Task: estimate the DFT (r2SCAN) result for IrTa9 [C2/m, monoclinic] (-1% uniaxial strain along [010]).
Answer: longest distance from Ta to its first shell of neighbours 3.315 Å and mean transverse strain 0.368 %

Task: estimate the hybrid DFT (HSE06) result for LaN2OTa [Fmmm, orthorhombic] (-1.5% biaxial strain in the (001) plane).
Answer: longest distance from Ta to its first shell of neighbours 2.079 Å and strain normal to the (001) plane 0.889 %

Task: estimate the DFT (r2SCAN) result for B6Ta5Zr [C2/m, monoclinic] (+1% biaxial strain in the (001) plane).
Answer: longest distance from Ta to its first shell of neighbours 2.340 Å and strain normal to the (001) plane -0.617 %

Q: What does DFT (r2SCAN) give for Ta3Ti3WIr5 [Cmm2] (at 5 GPa)?
A: The longest distance from Ta to its first shell of neighbours is 3.498 Å and the change in volume is -1.825 %.

Task: estimate the DFT (r2SCAN) result for Cu5PtTaTi [Pmm2, orthorhombic] (-2.4% biaxial strain in the (001) plane).
Answer: longest distance from Ta to its first shell of neighbours 2.778 Å and strain normal to the (001) plane 2.726 %

Task: estimate the DFT (r2SCAN) result for Zr2CrWTa4C8 [P-1] (-1.5% biaxial strain in the (001) plane).
Answer: longest distance from Ta to its first shell of neighbours 2.321 Å and strain normal to the (001) plane 0.948 %

Task: estimate the DFT (r2SCAN) result for PdTa4V [Amm2, orthorhombic] (+2% uniaxial strain along [100]).
Answer: longest distance from Ta to its first shell of neighbours 3.325 Å and mean transverse strain -0.749 %

Q: What does DFT (r2SCAN) give for ordered Ta0.5Nb0.5RuCu2 [Pmm2, orthorhombic] (-2% uniaxial strain along [001])?
A: The longest distance from Ta to its first shell of neighbours is 2.699 Å and the mean transverse strain is 0.782 %.

Task: estimate the DFT (r2SCAN) result for Ba2CaO6Ta [C2/m, monoclinic] (-1% biaxial strain in the (001) plane).
Answer: longest distance from Ta to its first shell of neighbours 1.989 Å and strain normal to the (001) plane 0.947 %

Task: estimate the r²SCAN+rVV10 result for NbSe8Ta2W [Pmm2, orthorhombic] (+3% biaxial strain in the (010) plane).
Answer: longest distance from Ta to its first shell of neighbours 2.635 Å and strain normal to the (010) plane -0.953 %

Task: estimate the r²SCAN+D3(BJ) result for Mo2S8TaW [Cm, monoclinic] (-3.6% biaxial strain in the (100) plane).
Answer: longest distance from Ta to its first shell of neighbours 2.417 Å and strain normal to the (100) plane 1.234 %

Q: What does DFT (r2SCAN) give for TaAs2 [C2/m] (-1% biaxial strain in the (001) plane)?
A: The longest distance from Ta to its first shell of neighbours is 3.388 Å and the strain normal to the (001) plane is 0.547 %.

Q: What does DFT (r2SCAN) give for C2Ge2TaTi3 [Pmm2, orthorhombic] (+0.8% uniaxial strain along [001])?
A: The longest distance from Ta to its first shell of neighbours is 2.231 Å and the mean transverse strain is -0.156 %.

Task: estimate the DFT (r2SCAN) result for Hf3Ta3Si4 [Amm2].
Answer: longest distance from Ta to its first shell of neighbours 2.726 Å

Task: estimate the DFT (r2SCAN) result for Ta2W5 [C2/m, monoclinic] (+1% biaxial strain in the (001) plane).
Answer: longest distance from Ta to its first shell of neighbours 3.229 Å and strain normal to the (001) plane -0.818 %

Task: estimate the DFT (r2SCAN) result for CrFeRu2Ta2 [C2/m, monoclinic] (+3% uniaxial strain along [100]) (remark: doubtful).
Answer: longest distance from Ta to its first shell of neighbours 3.099 Å and mean transverse strain -0.773 %